First-principles data

formula & symmetry & system & theory & density of states within about 0.4 eV of the Fermi level [states/eV per atom] \\
\hline
CaPdAgZn intermetallic & R3m, no. 160 & substitutional Cu impurity at the Pd site, 1 in 8 & r2SCAN+SOC & 0.383 \\
hafnium tantalum carbide (HfTa3C2) & P-3m1, no. 164 & substitutional Ti impurity at the Hf site, 1 in 6 & r2SCAN meta-GGA & 0.478 \\